Computed values

Calculations on hcp Ru (P6_3/mmc) with HSE06 hybrid DFT yield a N(E) within ~0.2 eV of EF of 0.577 states/eV per atom and a ⟨vF⟩ of 9.345 10⁵ m/s.

Calculations on C10H6Se2 (P-1) with r²SCAN+D3(BJ)-ATM yield a formation energy per atom of 0.06 eV/atom.

Experiment gives Sb2S3 (Pnma) a smallest direct gap of 1.72 eV (single crystal, direct, optical absorption). With HSE06+D3(BJ), we obtain for stibnite Sb2S3 (Pnma) a calculated direct band gap of 1.981 eV.

Calculations on VCuGa2 (P4/mmm) with PBEsol+SOC yield a calculated energy gap of 0.00 eV.

Calculations on MgZrPd2 (I-4m2) with r²SCAN-L yield a N(E) within ~0.4 eV of EF of 0.730 states/eV per atom.

Calculations on MoWCo3 (Cc) with r2SCAN meta-GGA yield a N(E) within ~0.2 eV of EF of 0.882 states/eV per atom.

With PET-OMat-S (machine-learned potential), we obtain for K2NiF4-type Ca2GeO4 (I4/mmm) (biaxially strained by -1.5% in the (001) plane) an energy relative to the unstrained structure of 4.010 meV per atom and an avg. in-plane stress (+ = tension) of -3.637 GPa.

With HSEsol, we obtain for CrCoPt6 (P4mm) (under biaxial strain of +2% in the (001) plane, other dimensions fixed) a calculated energy gap of 0.00 eV.

With HSE06 hybrid DFT, we obtain for Zn4HgSeTe4 (P1) (biaxially strained by +2.4% in the (001) plane) a largest Te–ligand distance in the first coordination shell of 2.848 Å and a lattice strain perpendicular to the (001) planes of -2.151 %.

With r²SCAN+rVV10, we obtain for CoPd2CuSn4 (P3m1) a calculated energy gap of 0.00 eV.

With AM05, we obtain for Sr2AlNbO6 (Fm-3m) (biaxially strained by +0.75% in the (111) plane) a calculated energy gap of 2.95 eV.

Calculations on Rh3Pd5 (I-4m2) with BEEF-vdW yield a N(E) within ~0.2 eV of EF of 2.123 states/eV per atom.

Calculations on BaLi4As2 (R-3m) with r2SCAN meta-GGA yield a formation energy per atom of -1.01 eV/atom.

With revTPSS, we obtain for SnSc2Se2Te2 (C2) (atomic ordering with C2 symmetry) a harmonic mean of the directional hole effective masses of 0.333 mₑ.

Calculations on CdGaBiTe (R3m) with optB88-vdW yield a formation energy per atom of -0.17 eV/atom.

With SevenNet-l3i5 (machine-learned potential), we obtain for In2CS (I-42d) a bulk modulus of 83 GPa.

With DD-RSH-CAM, we obtain for Na2H16SO12 (P-1) (biaxially strained by +2.25% in the (001) plane) a calculated direct band gap of 10.60 eV.

With r2SCAN meta-GGA, we obtain for Ir8Ni (I4/mmm) (biaxially strained by +2% in the (110) plane) a lattice parameter along the a axis of 8.117 Å, a unit-cell parameter c of 3.901 Å, a density ρ of 20.64 g cm⁻³, an average nearest-neighbor distance ⟨dNN⟩ of 2.694 Å, a shortest center-to-vertex distance in the Ir coordination polyhedron of 2.690 Å and a largest Ir–ligand distance in the first coordination shell of 2.778 Å.

Calculations on Ag2ZnSiO4 (I-4) with r²SCAN0 yield a calculated energy gap of 3.10 eV.

With PET-OMat-S (machine-learned potential), we obtain for MgCu4In (F-43m) an average volume per atom of 14.6 A^3/atom.

Calculations on TiSn2TaO6 (Fm-3m) with DFT (PBEsol) (remark: without LO-TO splitting) yield a top zone-centre optical mode of 803 cm⁻¹.

Calculations on stannite Cu2CdGeSe4 (biaxially strained by -4.5% in the (100) plane) with PBEsol+D3(BJ) yield an average volume per atom of 21.6 A^3/atom.

With r²SCAN+rVV10, we obtain for rhombohedral graphite (C) (R-3m) (+1.5% uniaxial strain along [11-20], other dimensions held) an energy relative to the unstrained structure of 6.452 meV per atom and a uniaxial normal stress (compression negative) of 15.86 GPa.

With r2SCAN meta-GGA, we obtain for V5Ni (P6_3/mmc) (under +1.8% shear between [1-100] and [0001]) an average nearest-neighbor distance ⟨dNN⟩ of 2.483 Å, a shortest center-to-vertex distance in the V coordination polyhedron of 2.319 Å and a largest V–ligand distance in the first coordination shell of 3.100 Å.